Compound  Space group  System  observed  Theory  Remark  Result
magnesium cadmium mercury sulfide (MgCd2Hg2S5)  R3m  P = 6 GPa  -  r²SCAN  -  lattice parameter a 4.034 Å; cell parameter along the c axis 49.23 Å; calculated density 5.820 g/cm^3; average nearest-neighbour interatomic distance 2.453 Å; minimum distance from Mg to its nearest neighbors 2.376 Å; maximum first-shell bond length around magnesium 2.409 Å
In2Cu2Te3S  C2  [001] axis strained uniaxially by +0.8%  -  HSE  -  lattice parameter a 13.55 Å; b 6.058 Å; cell parameter along the c axis 6.122 Å; calculated density 5.697 g/cm^3; average nearest-neighbour interatomic distance 2.490 Å; minimum distance from In to its nearest neighbors 2.535 Å
iridium magnesium silicide (Ir4Mg3Si)  I4/mmm  -  -  PET-MAD-S 1.6 (machine-learned potential)  -  bulk modulus 175 GPa
Ag3Pd3CaSr2Ba3  C2  biaxial ε∥ = -1%, (100) plane  -  HSE  -  calculated Eg 0.00 eV
Heusler GaIr2Mn  -  -  -  MACE-MPA-0 (machine-learned potential)  -  Voigt–Reuss–Hill shear modulus 67.41 GPa; Young's modulus (Voigt–Reuss–Hill average) 184.7 GPa; elastic stiffness constant C11 268.4 GPa; elastic stiffness constant C12 221.0 GPa; elastic stiffness constant C44 131.3 GPa; Voigt-Reuss-Hill Poisson ratio ν_VRH 0.370
yttrium monoarsenide (YAs)  Pm-3m  lattice fixed to that of YSb  -  rMS-RPBEl  doubtful  ⟨vF⟩ 3.921 10⁵ m/s
rock-salt indium(II) selenide  -  P = 1.5 GPa  InSe (ε and β) at ambient pressure: band gap 1.25 eV (298 K, direct, approximate)  r²SCAN  -  calculated Eg 0.00 eV
MgSbSe2I  C2/m  -  -  PET-OMAD-S (machine-learned potential)  -  bulk modulus 32 GPa